First-principles data

NaMg$_2$AlS$_4$ in I-42m | LDA | computed bandgap: 3.09 eV
LaNiCuSi in P63mc, on the lattice of SrNiCuSi | MGGAC | D(E) averaged from about 0.2 eV below to about 0.2 eV above E$_F$: 0.703 states/eV per atom
Hf$_4$N in Pm-3m | PET-OMat-S (machine-learned potential) | average volume per atom: 18.3 Å³ per atom
Zn6ZrO8 in Fm-3m | MACE-MPA-0 (machine-learned potential) | compression modulus: 135 GPa